formula & case & functional & remark & result \\
\hline
pristine Ag(111) & ordered monolayer of the carboxylic acid C12H22O2 (R-COOH → RCOO* + ½ H2, R = undec-10-enyl) & r²SCAN+rVV10 on rev-vdW-DF2 geometries & not checked against measurements; a small difference, which magnifies errors & differential reaction energy per molecule from 3.97 to 4.63 molecules/nm² (negative = favorable) -1.1 eV; differential reaction energy per molecule from 4.63 to 5.56 molecules/nm² (negative = favorable) -1.9 eV \\
bare rutile SnO2(110) & ordered monolayer of the sulfonic acid C4H10O3S (R-SO3H → RSO3* + H*, R = butyl, H* on a surface anion) & r²SCAN+rVV10 on rev-vdW-DF2 geometries & not checked against measurements; sensitive to the slab's thickness; a small difference, which magnifies errors & differential reaction energy per molecule from 2.33 to 3.11 molecules/nm² (negative = favorable) -1.9 eV \\
bare (100) surface of TiC & ordered monolayer of the phosphonic acid C12H27O3P (R-PO(OH)2 → RPO3H* + ½ H2, R = dodecyl) & rev-vdW-DF2 & not checked against measurements; a small difference, which magnifies errors & differential reaction energy per molecule from 3.06 to 3.57 molecules/nm² (negative = favorable) -3.7 eV; differential reaction energy per molecule from 3.57 to 4.29 molecules/nm² (negative = favorable) -2.6 eV \\
pristine Ta(110) & ordered monolayer of the sulfonic acid C6H6O3S (R-SO3H → RSO3* + ½ H2, R = phenyl) & BEEF-vdW on rev-vdW-DF2 geometries & not checked against measurements; a small difference, which magnifies errors; at one density or more, a packing with broken molecules is lower, so the layer may not last & differential reaction energy per molecule from 4.35 to 5.21 molecules/nm² (negative = favorable) 2.0 eV \\
bare tetragonal SrTiO3(001), TiO2-ended & ordered monolayer of the phosphonic acid C10H6F17O3P (R-PO(OH)2 → RPO3H* + H*, R = 1H,1H,2H,2H-perfluorodecyl, H* on a surface anion) & r²SCAN+rVV10 on rev-vdW-DF2 geometries & not checked against measurements; a small difference, which magnifies errors & differential reaction energy per molecule from 1.65 to 2.20 molecules/nm² (negative = favorable) -3.3 eV; differential reaction energy per molecule from 2.20 to 3.30 molecules/nm² (negative = favorable) -4.6 eV \\
bare (10-10) surface of AlN & ordered monolayer of the alcohol C18H38O (R-OH → RO* + H*, R = octadecyl, H* on a surface anion) & BEEF-vdW on rev-vdW-DF2 geometries & not checked against measurements; a small difference, which magnifies errors & differential reaction energy per molecule from 2.59 to 3.24 molecules/nm² (negative = favorable) -4.3 eV; differential reaction energy per molecule from 3.24 to 4.32 molecules/nm² (negative = favorable) -3.5 eV \\
clean h-La2O3(0001) surface & ordered monolayer of the thiol C18H38S (R-SH → RS* + H*, R = octadecyl, H* on a surface anion) & BEEF-vdW on rev-vdW-DF2 geometries & not checked against measurements; a small difference, which magnifies errors; at one density or more, includes a rearrangement of the surface & differential reaction energy per molecule from 2.99 to 3.74 molecules/nm² (negative = favorable) -3.4 eV; differential reaction energy per molecule from 3.74 to 4.99 molecules/nm² (negative = favorable) 4.5 eV \\
surface-hydroxylated alpha-Al2O3(0001) with bridged OH groups at an areal density of 15.3 nm⁻² & ordered monolayer of the aminosilane C10H16F9NSi (O-H* + R-SiMe2(NMe2) → O-SiMe2R* + HNMe2, R = 1H,1H,2H,2H-perfluorohexyl) & BEEF-vdW on rev-vdW-DF2 geometries & not checked against measurements; a small difference, which magnifies errors & differential reaction energy per molecule from 2.04 to 2.56 molecules/nm² (negative = favorable) -0.1 eV; differential reaction energy per molecule from 2.56 to 3.41 molecules/nm² (negative = favorable) 5.7 eV \\
pristine Pt(111) & ordered monolayer of the phosphonic acid C11H25O3P (R-PO(OH)2 → RPO3H* + ½ H2, R = undecyl) & optB88-vdW on rev-vdW-DF2 geometries & not checked against measurements; a small difference, which magnifies errors & differential reaction energy per molecule from 3.75 to 4.28 molecules/nm² (negative = favorable) -1.6 eV \\
bare rutile TiO2(110) & ordered monolayer of the carboxylic acid C3H6O2 (R-COOH → RCOO* + H*, R = ethyl, H* on a surface anion) & BEEF-vdW on rev-vdW-DF2 geometries & not checked against measurements; sensitive to the slab's thickness; a small difference, which magnifies errors; at one density or more, protons moved, so the layer isn't quite the equation's product & differential reaction energy per molecule from 2.61 to 3.49 molecules/nm² (negative = favorable) -1.0 eV \\
pristine Al(111) & ordered monolayer of the phosphonic acid C11H26NO3P (R-PO(OH)2 → RPO3H* + ½ H2, R = 11-aminoundecyl) & r²SCAN+rVV10 on rev-vdW-DF2 geometries & not checked against measurements; a thicker slab binds a little more weakly; a small difference, which magnifies errors & differential reaction energy per molecule from 3.63 to 4.15 molecules/nm² (negative = favorable) -3.5 eV; differential reaction energy per molecule from 4.15 to 4.84 molecules/nm² (negative = favorable) -3.5 eV \\
pristine Ni(111) & ordered monolayer of the alkyne C12H5F17 (R-C≡CH → RCC* + ½ H2, R = 1H,1H,2H,2H-perfluorodecyl) & BEEF-vdW on rev-vdW-DF2 geometries & not checked against measurements; a small difference, which magnifies errors & differential reaction energy per molecule from 2.40 to 2.75 molecules/nm² (negative = favorable) -3.1 eV; differential reaction energy per molecule from 2.75 to 3.21 molecules/nm² (negative = favorable) -1.2 eV \\
pristine Rh(111) & ordered monolayer of the sulfonic acid C6H6O3S (R-SO3H → RSO3* + ½ H2, R = phenyl) & r²SCAN+rVV10 on rev-vdW-DF2 geometries & not checked against measurements; a small difference, which magnifies errors & differential reaction energy per molecule from 3.22 to 4.02 molecules/nm² (negative = favorable) -2.4 eV; differential reaction energy per molecule from 4.02 to 4.60 molecules/nm² (negative = favorable) -1.7 eV \\
pristine Co(0001) & ordered monolayer of the thiol C11H22S (R-SH → RS* + ½ H2, R = undec-10-enyl) & r²SCAN+rVV10 on rev-vdW-DF2 geometries & not checked against measurements; a small difference, which magnifies errors & differential reaction energy per molecule from 3.81 to 4.76 molecules/nm² (negative = favorable) -2.5 eV; differential reaction energy per molecule from 4.76 to 5.44 molecules/nm² (negative = favorable) -2.4 eV \\
bare NiAl(110) & ordered monolayer of the thiol C4H10S (R-SH → RS* + ½ H2, R = butyl) & optB88-vdW on rev-vdW-DF2 geometries & not checked against measurements; a small difference, which magnifies errors & differential reaction energy per molecule from 3.46 to 4.33 molecules/nm² (negative = favorable) -1.9 eV \\
Si(111), with one H on each top Si atom & ordered monolayer of the alkene C9H10 (Si-H* + R-CH=CH2 → Si-CH2CH2R*, R = benzyl) & optB88-vdW on rev-vdW-DF2 geometries & not checked against measurements; a small difference, which magnifies errors & differential reaction energy per molecule from 3.13 to 3.91 molecules/nm² (negative = favorable) -2.1 eV; differential reaction energy per molecule from 3.91 to 5.21 molecules/nm² (negative = favorable) -0.3 eV \\